DFT results

When B<sub>2</sub>AsN (No. 115) (+0.5% equibiaxial strain in (001)) is calculated with r²SCAN (remark: without LO-TO splitting), the highest zone-center phonon frequency is 859 cm⁻¹.

When anatase TiO2 (I41/amd) is calculated with DD-RSH-CAM, the calculated band gap is 4.48 eV. Experiment gives it a band gap of 3.2 eV (anatase, bulk value).

When TiTa<sub>3</sub> (No. 123) is calculated with EAM (force field), the volume is 17.9 Å³ per atom.

When CsRbPdCl4 (Pmmm) is calculated with PBEsol, the bulk modulus is 12 GPa.

When Sc<sub>2</sub>SbS (No. 160) is calculated with r²SCAN, the volume is 21.9 Å³ per atom.

We ran PET-MAD-S 1.6 (machine-learned potential) on Al<sub>5</sub>P<sub>2</sub>As<sub>2</sub>Sb (No. 160) and found that its volume is 23.1 Å³ per atom.

When AgIn4Sb (C2/m) is calculated with PBEsol, the volume is 24.1 Å³ per atom.

We ran r2SCAN+D3(BJ)+SOC on TaRh<sub>2</sub>Zn (No. 139) and found that its volume is 14.3 Å³ per atom.